At the r²SCAN ΔSCF on r²SCAN+rVV10 geometries level, an O atom (bonded to Ru; one of 3 alike) of intact adsorbed RuO4 on F-terminated m-HfO₂(-111) (18.3 F nm⁻²) (adsorption density 0.76 nm⁻²) (remark: not checked against measurements; the surface is metastable, as it has a lower form; a bond of the surface opens; less sure, as electrons probably drifted into a level that the hole pulls down) shows a core-level O 1s binding-energy shift (relative to O bonded to Ru in gaseous RuO4) of -0.29 eV and a final-state (screening) part of the O 1s shift (relative to O bonded to Ru in gaseous RuO4) of -1.64 eV.
At the LAK ΔSCF on r²SCAN geometries level, an O atom (neighbours Zn at 1.95 Å (which has 6 O), Ga at 1.95 Å (6 O), Zn at 2.00 Å (5 O), In at 2.17 Å (7 O)) in a-InGaZnO₄ (quenched structure 7, no defects) (remark: not checked against measurements; a learned potential made the glass) shows a core-level O 1s binding-energy shift (relative to its element's mean in the defect-free film) of -0.85 eV.
According to PBEsol ΔSCF on r²SCAN geometries, the O-Ga pair (Oᵢ–Ga_{Al}) in alpha-Al₂O₃ in R-3c (charge 0, atom: O with 1 O at 1.46 Å and 2 Al at 1.84 to 1.91 Å, part of the defect) (remark: such values missed their lab check) has a core-level O 1s binding-energy shift (relative to the perfect crystal) of 1.33 eV.
At the PBEsol ΔSCF on r²SCAN+rVV10 geometries level, an O atom (in C5H2F6O2; bonded to C, and to Si of the surface; accepting an H bond from O) of reacted hexafluoroacetylacetone (enol) (turned into C6H5F6O2 (with CH3 from the slab, on Si)) on CH₃-terminated amorphous SiO₂ (4.1 Si-CH₃ nm⁻²) (adsorption density 0.69 nm⁻²) (remark: not checked against measurements; one small patch, and a learned potential made the glass; other products may be lower) shows a core-level O 1s binding-energy shift (relative to O bonded to C in gaseous Hhfac) of -1.17 eV.
At the HSE06 ΔSCF on r²SCAN geometries level, the S-S pair (S_{O}–S_{O}) in zincite (OZn) (charge +2, atom: O with 4 Zn at 1.86 to 2.03 Å, 3.3 Å from the defect) (remark: such values missed their lab check) shows a core-level O 1s binding-energy shift (relative to the perfect crystal) of 0.98 eV.
At the PBEsol ΔSCF on HSE06 geometries level, an O atom (bonded to 2 In at 2.19 to 2.22 Å and 2 Hf at 2.28 to 2.35 Å; 0.3 Å into the amorphous In2O3 from the interface) in a stack of amorphous In₂O₃ with an amorphous HfO₂ overlayer (remark: atoms' shifts narrowly missed their lab check; one small model of the interface) shows a core-level O 1s binding-energy shift (relative to the mean line inside the amorphous In2O3) of 0.30 eV, an initial-state part of the O 1s shift (relative to the mean line inside the amorphous In2O3) of 0.24 eV and a final-state (screening) part of the O 1s shift (relative to the mean line inside the amorphous In2O3) of 0.06 eV.
At the PBEsol ΔSCF on r²SCAN+rVV10 geometries level, an O atom (in C8H8O2Ru; bonded to C; one of 2 alike) of reacted tricarbonyl(1,3-cyclohexadiene)ruthenium (split into C8H8O2Ru (on Cu) and CO (on Cu)) on bare Cu(111) (coverage 1.14 per nm²) (remark: not checked against measurements; other products may be lower) shows a core-level O 1s binding-energy shift (relative to O bonded to C in gaseous Ru(chd)(CO)3, after adding the adsorbate-free surface's work function) of -2.23 eV.
According to r²SCAN ΔSCF, an O atom (neighbours Zn at 1.91 Å (which has 4 O), Zn at 1.91 Å (4 O), Zn at 1.96 Å (4 O), Zn at 2.30 Å (5 O); 2.58 Å from the defect) at an O vacancy (charge +2; the missing O was bonded to 1 In and 2 Zn; nearest metals Zn at 2.2 Å, Zn at 2.3 Å, In at 2.4 Å, Zn at 3.1 Å and In at 3.1 Å) in a-In–Ga–Zn–O with cation ratio In:Ga:Zn = 2:1:3 (remark: not checked against measurements; a learned potential made the glass; without the cell's charged background, about 0.2 eV higher per unit of positive charge) has a core-level O 1s binding-energy shift (relative to its element's mean in the defect-free film) of -0.26 eV.
According to LAK ΔSCF on r²SCAN geometries, an O atom (bonded to 4 Hf at 2.19 to 2.32 Å; 3.4 Å from the defect's centre; 4.9 Å into the amorphous HfO2 from the electrode's outer plane) at N on O's site (2.1 Å into the amorphous HfO2 from the electrode's outer plane) in a stack of amorphous HfO₂ layer between (001)-oriented TiN electrodes with an additional 5.2 oxygen atoms per square nanometre (remark: atoms' shifts narrowly missed their lab check; one small model of the interface; the stack has a lower, rebuilt form; the shift's zero is unsure by a few tenths of an eV) has a core-level O 1s binding-energy shift (relative to the mean line 3 to 5.5 Å from the metal in the amorphous HfO2 without the defect) of 0.03 eV.
According to r²SCAN ΔSCF, an O atom (neighbours Ga at 1.92 Å (which has 5 O), In at 2.15 Å (4 O), In at 2.16 Å (6 O), In at 2.31 Å (6 O); 2.29 Å from the defect) at an O vacancy holding one H (charge +1; as H on metal; the missing O was bonded to 3 In; nearest metals In at 1.9 Å, In at 2.2 Å, In at 2.8 Å, In at 3.3 Å and In at 3.6 Å) in a-In–Ga–Zn–O with cation ratio In:Ga:Zn = 10:1:1 (remark: not checked against measurements; a learned potential made the glass; without the cell's charged background, about 0.2 eV higher per unit of positive charge) has a core-level O 1s binding-energy shift (relative to its element's mean in the defect-free film) of 0.32 eV.
At the LAK ΔSCF on r²SCAN geometries level, an O atom (neighbours In at 2.04 Å (which has 5 O), In at 2.08 Å (6 O), In at 2.11 Å (6 O); 2.63 Å from the defect) at interstitial H (charge -1; as H on metal; nearest metals In at 1.8 Å, In at 2.1 Å, Ga at 2.9 Å, In at 3.0 Å and Ga at 3.4 Å) in a-In–Ga–Zn–O with cation ratio In:Ga:Zn = 2:3:1 (remark: not checked against measurements; a learned potential made the glass; usually not the lowest form at this charge; without the cell's charged background, about 0.2 eV higher per unit of positive charge) shows a core-level O 1s binding-energy shift (relative to its element's mean in the defect-free film) of -0.91 eV.
At the LAK ΔSCF on r²SCAN geometries level, an O atom (of a hydroxyl; neighbours In at 2.22 Å (which has 6 O), In at 2.26 Å (6 O), In at 2.60 Å (7 O); H at 0.975 Å; 0.97 Å from the defect) at interstitial H (charge +1; as a hydroxyl; nearest metals In at 2.6 Å, In at 2.7 Å, In at 2.8 Å, Ga at 2.9 Å and In at 3.5 Å) in amorphous indium-gallium oxide (3:1 In:Ga) (remark: a learned potential made the glass; without the cell's charged background, about 0.2 eV higher per unit of positive charge) shows a core-level O 1s binding-energy shift (relative to its element's mean in the defect-free film) of 1.69 eV.
At the PBEsol ΔSCF on r²SCAN geometries level, La-site Sb (Sb_{La}) in A-type La₂O₃ (charge +2, on the O site with 4 La at 2.37 to 2.45 Å, atom: O with 1 Sb at 2.07 Å and 4 La at 2.63 to 2.92 Å, 2.1 Å from the defect) (remark: such values missed their lab check) shows a core-level O 1s binding-energy shift (relative to the same site in the perfect crystal) of 0.93 eV and a core-level O 1s binding-energy shift (relative to the mean over O's sites in the perfect crystal) of 0.68 eV.
At the HSE06 ΔSCF on r²SCAN geometries level, an O atom (of a hydroxyl; neighbours Ga at 1.87 Å (which has 4 O), Ga at 2.05 Å (5 O); H at 0.997 Å; 1.0 Å from the defect) at interstitial H (charge +1; as a hydroxyl; nearest metals Ga at 2.2 Å, Ga at 2.5 Å, Ga at 2.7 Å, In at 2.8 Å and Ga at 3.3 Å) in a-In–Ga–Zn–O with cation ratio In:Ga:Zn = 2:2:1 (remark: a learned potential made the glass; without the cell's charged background, about 0.2 eV higher per unit of positive charge) shows a core-level O 1s binding-energy shift (relative to its element's mean in the defect-free film) of 1.31 eV.
According to r²SCAN ΔSCF, an O atom (neighbours Ga at 1.81 Å (which has 4 O), Zn at 2.03 Å (5 O), Zn at 2.03 Å (5 O), In at 2.49 Å (6 O)) in a-In–Ga–Zn–O with cation ratio In:Ga:Zn = 1:3:6 (quenched structure 4, no defects) (remark: not checked against measurements; a learned potential made the glass) has a core-level O 1s binding-energy shift (relative to its element's mean in the defect-free film) of -0.24 eV.
According to HSE06 ΔSCF on r²SCAN geometries, the H-Y pair (Hᵢ–Y_{Ti}) in anatase (O₂Ti) (charge 0, atom: O with 1 H at 0.97 Å, 2 Ti at 2.15 to 2.16 Å and 1 Y at 2.29 Å, 1.0 Å from the defect) (remark: such values missed their lab check) has a core-level O 1s binding-energy shift (relative to the perfect crystal) of 1.48 eV.
At the r²SCAN ΔSCF level, an O atom (neighbours Ga at 1.82 Å (which has 4 O), In at 2.11 Å (6 O), In at 2.14 Å (6 O); 3.88 Å from the defect) at an O vacancy (charge 0; the missing O was bonded to 1 In and 2 Ga; nearest metals Ga at 1.6 Å, Ga at 1.8 Å, In at 2.2 Å, Ga at 3.2 Å and Ga at 3.5 Å) in amorphous In-Ga oxide (In:Ga = 1:2) (remark: not checked against measurements; a learned potential made the glass) shows a core-level O 1s binding-energy shift (relative to its element's mean in the defect-free film) of -0.22 eV.
At the HSE06 ΔSCF on r²SCAN geometries level, Zr-site Hg (Hg_{Zr}) in baddeleyite (O₂Zr) (charge -2, atom: O with 2 Zr at 1.97 to 2.08 Å and 1 Hg at 2.22 Å, 2.2 Å from the defect) (remark: such values missed their lab check) shows a core-level O 1s binding-energy shift (relative to the same site in the perfect crystal) of -0.83 eV and a core-level O 1s binding-energy shift (relative to the mean over O's sites in the perfect crystal) of -1.08 eV.
At the r²SCAN ΔSCF level, an O atom (neighbours In at 2.06 Å (which has 5 O), In at 2.10 Å (5 O), In at 2.18 Å (5 O)) in amorphous indium-zinc oxide (5:1 In:Zn) (quenched structure 2, no defects) (remark: not checked against measurements; a learned potential made the glass) shows a core-level O 1s binding-energy shift (relative to its element's mean in the defect-free film) of -0.22 eV.
At the LAK ΔSCF on r²SCAN geometries level, an O atom (bonded to 1 H at 1.02 Å, 1 Ti at 2.02 Å and 1 Zr at 2.06 Å; bonded to the added H; 2.0 Å into the monoclinic ZrO2(010) from the electrode's outer plane) at H on O's site (2.0 Å into the monoclinic ZrO2(010) from the electrode's outer plane) in a stack of O-enriched TiN(001)/monoclinic ZrO₂(010)/TiN(001) heterostructure (O excess of 5.5 nm⁻²) (remark: atoms' shifts narrowly missed their lab check; one small model of the interface; includes a wider rearrangement of the stack; atoms move off their sites; the shift's zero is unsure by a few tenths of an eV) shows a core-level O 1s binding-energy shift (relative to the mean line 3 to 5.5 Å from the metal in the monoclinic ZrO2(010) without the defect) of 0.55 eV.
At the LAK ΔSCF on r²SCAN geometries level, an O atom (of a hydroxyl; neighbours In at 2.21 Å (which has 6 O), In at 2.33 Å (6 O), In at 2.44 Å (5 O); H at 1.005 Å; 1.01 Å from the defect) at interstitial H (charge +1; as a hydroxyl; nearest metals In at 2.5 Å, In at 2.6 Å, In at 2.7 Å, In at 2.7 Å and In at 3.0 Å) in a-In–Ga–Zn–O with cation ratio In:Ga:Zn = 5:1:3 (remark: a learned potential made the glass; without the cell's charged background, about 0.2 eV higher per unit of positive charge) shows a core-level O 1s binding-energy shift (relative to its element's mean in the defect-free film) of 1.71 eV.
At the HSE06 ΔSCF level, an O atom (bonded to 2 Si at 1.61 to 1.62 Å with an angle of 158°; 3.3 Å from the defect's centre; 0.7 Å into the amorphous SiO2 from the interface) at an N dangling bond (backed by two Si) with O in place of the N (charge 0; 1.9 Å into the amorphous SiO2 from the interface) in a stack of nitrided SiO₂ on (001) silicon (remark: atoms' shifts narrowly missed their lab check; one small model of the interface) shows a core-level O 1s binding-energy shift (relative to the mean line inside the amorphous SiO2 without the defect) of -0.81 eV.
According to HSE06 ΔSCF on r²SCAN geometries, an O atom (neighbours Ga at 1.82 Å (which has 4 O), Ga at 1.87 Å (5 O), Zn at 2.01 Å (5 O); 3.31 Å from the defect) at an O vacancy (charge +2; the missing O was bonded to 1 In, 1 Ga and 1 Zn; nearest metals In at 2.4 Å, Zn at 2.4 Å, Ga at 3.2 Å, Ga at 3.3 Å and In at 3.4 Å) in a-In–Ga–Zn–O with cation ratio In:Ga:Zn = 1:3:2 (remark: not checked against measurements; a learned potential made the glass; includes a lasting rearrangement of the glass; without the cell's charged background, about 0.2 eV higher per unit of positive charge) has a core-level O 1s binding-energy shift (relative to its element's mean in the defect-free film) of -0.53 eV.
At the LAK ΔSCF on r²SCAN geometries level, an O atom (neighbours Ga at 1.80 Å (which has 4 O), Ga at 1.86 Å (4 O), Zn at 1.96 Å (4 O); 3.42 Å from the defect) at interstitial H (charge -1; as H on metal; nearest metals Zn at 1.7 Å, Zn at 1.8 Å, Ga at 2.2 Å, Zn at 2.9 Å and Zn at 3.1 Å) in a-In–Ga–Zn–O with cation ratio In:Ga:Zn = 1:1:2 (remark: not checked against measurements; a learned potential made the glass; usually not the lowest form at this charge; includes a lasting rearrangement of the glass; without the cell's charged background, about 0.2 eV higher per unit of positive charge) shows a core-level O 1s binding-energy shift (relative to its element's mean in the defect-free film) of 0.35 eV.
At the r²SCAN ΔSCF on HSE06 geometries level, an O atom (bonded to 1 Si at 1.65 Å and 1 Al at 1.93 Å with an angle of 124°; 0.9 Å into the amorphous Al2O3 from the interface at the Si face (0001) of 4H-SiC) in a stack of Al₂O₃/4H-SiC(0001) interface (remark: atoms' shifts narrowly missed their lab check; one small model of the interface) shows a core-level O 1s binding-energy shift (relative to the mean line inside the amorphous Al2O3) of -1.47 eV.
At the r²SCAN ΔSCF level, an O atom (of a hydroxyl; neighbours Zn at 1.97 Å (which has 4 O), Zn at 1.99 Å (5 O), Zn at 2.02 Å (3 O); H at 1.014 Å; 1.01 Å from the defect) at interstitial H (charge -1; as a hydroxyl; nearest metals Zn at 2.2 Å, Zn at 2.3 Å, Zn at 2.4 Å, Zn at 2.6 Å and In at 2.8 Å) in amorphous indium-zinc oxide (1:3 In:Zn) (remark: a learned potential made the glass; it may ionize in a larger cell; metals trap two of the electrons, and in HSE06 such forms are almost never as stable as charge +1; without the cell's charged background, about 0.2 eV higher per unit of positive charge) shows a core-level O 1s binding-energy shift (relative to its element's mean in the defect-free film) of 0.74 eV.
According to HSE06 ΔSCF, an O atom (bonded to 2 Si at 1.66 Å with an angle of 138°; 1.7 Å from the defect's centre; 0.1 Å into the Si from the Si/SiO2 interface at the channel's lower face) at a Si dangling bond (backed by two Si and one O) (charge 0; spin moment 1 μB; 0.4 Å into the Si from the Si/SiO2 interface at the channel's lower face) in a stack of HfO2/nitrided SiO2 on Si(001) (remark: atoms' shifts narrowly missed their lab check; one small model of the interface; the mean of any spin-split line) has a core-level O 1s binding-energy shift (relative to the same atom without the defect) of -0.07 eV.
According to r²SCAN ΔSCF on HSE06 geometries, an O atom (bonded to 2 Si at 1.64 Å with an angle of 147°; 1.6 Å from the defect's centre; at the Si0.75Ge0.25/SiO2 interface at the channel's lower face) at a Si dangling bond (backed by two Ge and one O) (charge 0; spin moment 1 μB; 0.4 Å into the Si0.75Ge0.25 from the Si0.75Ge0.25/SiO2 interface at the channel's lower face) in a stack of HfO₂/SiO₂/Si₀.₇₅Ge₀.₂₅(001) (channel strained to Si) (remark: atoms' shifts narrowly missed their lab check; one small model of the interface; the alloy is an ordered stand-in; the mean of any spin-split line) has a core-level O 1s binding-energy shift (relative to the mean line inside the amorphous SiO2 on the channel's upper face without the defect) of -1.29 eV.
At the r²SCAN ΔSCF on r²SCAN+rVV10 geometries level, an O atom (in C6MoO6; bonded to C; 5.1 Å above the adsorbate-free surface's top heavy atom) of reacted Mo(CO)6 (turned into C6H2MoNO6 (with NH2 from the slab, on Si)) on amorphous Si₃N₄ with NH₂ and NH surface densities of 4.3 and 4.3 nm⁻², respectively (adsorption density 0.86 nm⁻²) (remark: not checked against measurements; one small patch, and a learned potential made the glass; the surface is metastable, as it has a lower form; other products may be lower) shows a core-level O 1s binding-energy shift (relative to O bonded to C in gaseous hexacarbonylmolybdenum) of -3.00 eV, an initial-state part of the O 1s shift (relative to O bonded to C in gaseous hexacarbonylmolybdenum) of -2.04 eV and a final-state (screening) part of the O 1s shift (relative to O bonded to C in gaseous hexacarbonylmolybdenum) of -0.96 eV.
According to r²SCAN ΔSCF on HSE06 geometries, an O atom (bonded to 3 Al at 1.75 to 1.87 Å; 1.4 Å into the amorphous Al2O3 from the interface) in a stack of Al₂O₃/In₀.₅Ga₀.₅As(001) stack (cation-terminated substrate) (remark: atoms' shifts narrowly missed their lab check; one small model of the interface; the alloy is an ordered stand-in) has a core-level O 1s binding-energy shift (relative to the mean line inside the amorphous Al2O3) of -0.71 eV.
At the r²SCAN ΔSCF on HSE06 geometries level, an O atom (bonded to 2 Si at 1.62 to 1.63 Å with an angle of 145°; 2.6 Å from the defect's centre; 1.5 Å into the amorphous SiO2 from the interface) at an O vacancy with added F (charge +1; 1.8 Å into the amorphous SiO2 from the interface) in a stack of SiO₂ on the (001) surface of Si₀.₇₅Ge₀.₂₅ constrained in plane to the silicon lattice (remark: atoms' shifts narrowly missed their lab check; one small model of the interface; the alloy is an ordered stand-in) shows a core-level O 1s binding-energy shift (relative to the same atom without the defect) of 0.93 eV.
According to r²SCAN ΔSCF, an O atom (neighbours Ga at 1.93 Å (which has 5 O), Zn at 2.01 Å (4 O), In at 2.17 Å (6 O), In at 2.28 Å (5 O); 2.52 Å from the defect) at an O vacancy holding two H (charge 0; as two H on metals; the missing O was bonded to 3 In and 1 Zn; nearest metals Zn at 2.1 Å, In at 2.2 Å, In at 2.3 Å, In at 2.5 Å and Zn at 3.1 Å) in a-In–Ga–Zn–O with cation ratio In:Ga:Zn = 4:2:3 (remark: not checked against measurements; a learned potential made the glass) has a core-level O 1s binding-energy shift (relative to its element's mean in the defect-free film) of -0.22 eV.